Computed values

With r²SCAN+rVV10, we obtain for the reaction PCl3(g) → PCl2* + Cl* (dissociative adsorption) at the two atoms of one dimer (bare Si and bare Si) on 2×1-reconstructed Si(001) with all other surface sites terminated by Cl (simulation cell of area 2.36 nm²) (remark: not checked against measurements) an energy change on reactant adsorption (adsorbed minus separated) of -0.92 eV and a ΔE_rxn (separated reactants → product) of -2.83 eV.

With r²SCAN+rVV10, we obtain for the ligand transfer F* + BCl3 → Cl* + BFCl2, which hands Cl to a top Al atom (originally bonded to 3 O and 3 F; already with 1 Cl in place of as many F) on surface-fluorinated α-Al2O3(0001), 15.3 F nm⁻² (cell area 1.37 nm²) (remark: not checked against measurements) an energy of adsorption before the reaction step (negative if bound) of -0.33 eV and a reaction energy ΔE = E(separated products) − E(separated reactants), lowest-energy surface structure found of 0.73 eV.